Computed values

At the r2SCAN level, triclinic VNiNaO5 (No. 2) shows an E_f of -1.79 eV per atom.
At the r2SCAN level, hexagonal InLuLi (No. 189) shows an E_f of -0.38 eV per atom.
At the r2SCAN level, YNi6Sn2 (P6mm) shows an E_f of -0.26 eV per atom.
According to r2SCAN+U, tetragonal MnK2Cl4 (No. 139) has an E_f of -1.99 eV per atom.